Calculated properties

## NaAgGa2O4 (I-4)
perturbation theory (r2SCAN) results
clamped-ion permittivity ε_∞ used for AMSET transport calculations: 3.7

## tetragonal BeSnP2 (#122), temperature: 600, bands: hse06, carriers: holes, doping: 19
perturbation theory (r2SCAN) results
clamped-ion permittivity ε_∞ used for AMSET transport calculations: 9.8